{"compound": "amorphous In-Ga oxide (In:Ga = 2:1)", "system": "In atom (bonded to 5 O; to 6 O without the defect; 2.09 Å from the defect) at an O vacancy (charge 0; the missing O was bonded to 2 In and 2 Ga; nearest metals In at 1.8 Å, Ga at 1.8 Å, In at 2.1 Å, Ga at 2.3 Å and Ga at 3.7 Å)", "method": "r2SCAN meta-GGA", "remark": "not checked against measurements; a learned potential made the glass; with the core hole its sign may differ", "initial-state In 1s binding-energy shift (relative to its element's mean in the defect-free film) [eV]": 0.12, "initial-state In 1s binding-energy shift (relative to the same atom without the defect) [eV]": 0.29}
{"compound": "a-In-Zn-O (cation ratio In:Zn = 1:5)", "system": "In atom (with a share of the trapped electrons; neighbours O at 2.19, 2.22, 2.23 and 2.23 Å; nearest metal Zn at 3.05 Å; 2.12 Å from the defect) at an O vacancy (charge 0; the missing O was bonded to 1 In and 3 Zn; nearest metals In at 2.1 Å, Zn at 2.2 Å, Zn at 2.5 Å, Zn at 2.7 Å and Zn at 3.1 Å)", "method": "r2SCAN meta-GGA", "remark": "not checked against measurements; a learned potential made the glass; it may ionize in a larger cell; with the core hole its sign may differ", "initial-state In 1s binding-energy shift (relative to its element's mean in the defect-free film) [eV]": 0.10, "initial-state In 1s binding-energy shift (relative to the same atom without the defect) [eV]": 0.04}
{"compound": "a-InGaZnO4", "system": "In atom (with a share of the trapped electrons; neighbours O at 2.10, 2.17, 2.21 and 2.33 Å; H at 1.93 Å; nearest metal In at 2.98 Å; 1.68 Å from the defect) at an O vacancy holding one H (charge -1; as H on metal; the missing O was bonded to 3 In; nearest metals In at 1.7 Å, In at 1.8 Å, In at 2.2 Å, Zn at 3.1 Å and In at 3.2 Å)", "method": "r2SCAN meta-GGA", "remark": "not checked against measurements; a learned potential made the glass; it may ionize in a larger cell; metals trap two of the electrons, and in HSE06 such forms are almost never as stable as charge +1; without the cell's charged background, about 0.2 eV higher per unit of positive charge; with the core hole its sign may differ", "initial-state In 1s binding-energy shift (relative to its element's mean in the defect-free film) [eV]": 0.00, "initial-state In 1s binding-energy shift (relative to the same atom without the defect) [eV]": 0.15}
{"compound": "amorphous indium gallium zinc oxide with an atomic ratio of In:Ga:Zn = 4:1:1", "system": "In atom (bonded to 6 O; 3.50 Å from the defect) at an O vacancy (charge 0; the missing O was bonded to 4 In; nearest metals In at 1.8 Å, In at 2.1 Å, In at 2.2 Å, In at 2.8 Å and In at 3.5 Å)", "method": "r2SCAN meta-GGA", "remark": "not checked against measurements; a learned potential made the glass; includes a lasting rearrangement of the glass; with the core hole its sign may differ", "initial-state In 1s binding-energy shift (relative to its element's mean in the defect-free film) [eV]": 0.33, "initial-state In 1s binding-energy shift (relative to the same atom without the defect) [eV]": -0.02}
{"compound": "amorphous indium gallium zinc oxide with an atomic ratio of In:Ga:Zn = 2:1:2", "system": "In atom (bonded to 5 O and 1 H; to 6 O without the defect; 1.96 Å from the defect) at an O vacancy holding two H (charge 0; as two H on metals; the missing O was bonded to 3 In and 1 Zn; nearest metals In at 2.0 Å, Zn at 2.1 Å, In at 2.2 Å, In at 2.3 Å and Zn at 3.6 Å)", "method": "r2SCAN meta-GGA", "remark": "not checked against measurements; a learned potential made the glass; with the core hole its sign may differ", "initial-state In 1s binding-energy shift (relative to its element's mean in the defect-free film) [eV]": 0.38, "initial-state In 1s binding-energy shift (relative to the same atom without the defect) [eV]": 0.10}
{"compound": "amorphous indium gallium zinc oxide with an atomic ratio of In:Ga:Zn = 3:2:1", "system": "In atom (bonded to 5 O; to 6 O without the defect; 3.96 Å from the defect) at interstitial H (charge +1; as a hydroxyl; nearest metals Ga at 2.4 Å, In at 2.6 Å, Ga at 2.7 Å, Ga at 3.1 Å and Ga at 3.2 Å)", "method": "r2SCAN meta-GGA", "remark": "not checked against measurements; a learned potential made the glass; includes a lasting rearrangement of the glass; without the cell's charged background, about 0.2 eV higher per unit of positive charge; with the core hole its sign may differ", "initial-state In 1s binding-energy shift (relative to its element's mean in the defect-free film) [eV]": 0.46, "initial-state In 1s binding-energy shift (relative to the same atom without the defect) [eV]": 0.06}
{"compound": "a-In-Zn-O (cation ratio In:Zn = 2:1)", "system": "In atom (bonded to 6 O; 3.63 Å from the defect) at interstitial H (charge -1; as H on metal; nearest metals Zn at 2.0 Å, In at 2.0 Å, Zn at 2.0 Å, Zn at 2.3 Å and Zn at 3.1 Å)", "method": "r2SCAN meta-GGA", "remark": "not checked against measurements; a learned potential made the glass; it may ionize in a larger cell; usually not the lowest form at this charge; without the cell's charged background, about 0.2 eV higher per unit of positive charge; with the core hole its sign may differ", "initial-state In 1s binding-energy shift (relative to its element's mean in the defect-free film) [eV]": -0.78, "initial-state In 1s binding-energy shift (relative to the same atom without the defect) [eV]": -0.11}
{"compound": "amorphous indium gallium zinc oxide with an atomic ratio of In:Ga:Zn = 1:3:6", "system": "In atom (bonded to 5 O; to 6 O without the defect; 3.73 Å from the defect) at an O vacancy (charge 0; the missing O was bonded to 1 Ga and 3 Zn; nearest metals Zn at 1.4 Å, Ga at 1.6 Å, Zn at 2.4 Å, Zn at 2.6 Å and Zn at 3.3 Å)", "method": "r2SCAN meta-GGA", "remark": "not checked against measurements; a learned potential made the glass; includes a lasting rearrangement of the glass; with the core hole its sign may differ", "initial-state In 1s binding-energy shift (relative to its element's mean in the defect-free film) [eV]": 0.15, "initial-state In 1s binding-energy shift (relative to the same atom without the defect) [eV]": 0.58}